Formula & Symmetry & Theory & Mean atomic volume [Å^3/atom] \\
\hline
BiSb3Te6 & Pm & PBE+D3(BJ) & 32.0 \\